Simulation summary

Formula; Space group; Method; Hole mass (along b) [m_e]; Hole mass (at 2° from a) [m_e]
C13H13ClN2O2; P21; r2SCAN+rVV10; 9.3; 12